Ba2AgCu (space group R3m), biaxial ε∥ = -3%, (11-20) plane / BEEF-vdW / density of states within about 0.2 eV of the Fermi level: 0.738 states/eV per atom / mean Fermi velocity: 3.467 10⁵ m/s / energy relative to the unstrained cell: 6.949 meV/atom / mean in-plane stress, positive in tension: -0.912 GPa